Task: estimate the HSE06 hybrid DFT result for an O vacancy near the interface of amorphous SiO2 on amorphous InGaZnO4 (model 2) (0.5 Å into the amorphous InGaZnO4 from interface 2, at a site bonded to 2 In + 1 Si) (remark: one site in one model; one charge is only metastable; the defect moves or rebonds away from this site; not converged with the cell's size; a lower structure may be missing; this method missed its lab check).
Answer: +2/+1 trap level above the valence band edge of amorphous InGaZnO4 4.51 eV, depth of the (+2/+1) defect level below the conduction band edge of amorphous InGaZnO4 -1.89 eV, +2/+1 trap level above the valence band edge of amorphous SiO2 5.24 eV and depth of the (+2/+1) defect level below the conduction band edge of amorphous SiO2 2.23 eV